First-principles data

Calculations on a Ga atom (with a share of the trapped electrons; neighbours O at 1.85, 2.04 and 2.09 Å; nearest metal Zn at 2.61 Å; 1.56 Å from the defect) at an O vacancy holding one H (charge -1; as H on metal; the missing O was bonded to 2 Ga and 1 Zn; nearest metals Ga at 1.6 Å, Zn at 1.7 Å, Ga at 2.1 Å, Ga at 3.1 Å and Zn at 3.5 Å) in a-InGaZnO4 model prepared by cooling at 3 K/ps with LAK on r2SCAN geometries (remark: such values missed their lab check; a learned potential made the glass; it may ionize in a larger cell; metals trap two of the electrons, and in HSE06 such forms are almost never as stable as charge +1) yield a ⁷¹Ga C_Q of -31.0 MHz and an electric-field-gradient (EFG) asymmetry η of 0.79.